Simulation summary

crystal	symmetry	system	theory	remark	result
Na₂S	-	(111) film, about 11 Å thick, with K for the outermost Na	BLYP	-	valence band maximum below the vacuum level 1.68 eV
Ga2AlSbAs2	I-4m2	(100) surface, 8.2 Å film	GGA-PBEsol	-	surface energy σ 0.65 J m-2
Pt2SSe3	P-3m1	neutral Se vacancy (site 2 of 3), 36-atom cell, from the pure elements	PBE+D3(BJ)	-	energy of formation 1.84 eV
low quartz (SiO₂)	-	neutral Cu interstitial, 27-atom cell	RPBE	-	total magnetization of the cell 1 Bohr magnetons; highest spin magnetic moment among all atomic sites 0.190 Bohr magnetons
Li2ScInO4	I-4m2	-	r²SCAN	-	formation energy from the elements -2.58 eV/atom
Bi₂InSbTe₆	Pm	sheet, 1 layer	HSE	-	calculated minimum direct energy gap 1.313 eV
Mn₃Co₃As₂P	P6̄	-	GGA-PBE	-	mass per unit volume 7.787 g/cm^3; avg. NN distance r_NN 2.325 Å; lattice parameter a 6.017 Å; length of lattice vector c 3.554 Å; average distance between P and its 9 nearest neighbours 2.385 Å; average distance between As and its 9 nearest neighbours 2.458 Å
TaSe₂	P6₃/mmc	sheet, 4 layers	optB88-vdW	-	cleavage energy 0.42 J m-2
CuAu-ordered InGaSb₂	-	neutral missing Sb atom, 32-atom cell, from the pure elements	GGA-PBE	-	energy of formation 2.17 eV
Si₃Ge₃N₈	Pm	-	GGA-PBE	doubtful: it includes the strain energy of another functional's geometry	formation energy from the elements -0.47 eV/atom
Zn₅S₄Se	R3m	-	GGA-PBEsol	-	lowest optical phonon frequency at Γ (imaginary shown as negative) 42.33 cm-1
Hf₂S	P6₃/mmc	(101̄0) slab, 8.8 Å film	GGA-PBE	-	surface energy σ 2.03 J m-2